Calculated properties

sinoite (disilicon dinitride oxide)
functional: GGA-PBEsol
formation enthalpy: -1.77 eV per atom
measured: formation enthalpy -925 kJ/mol (sinoite, 298.15 K)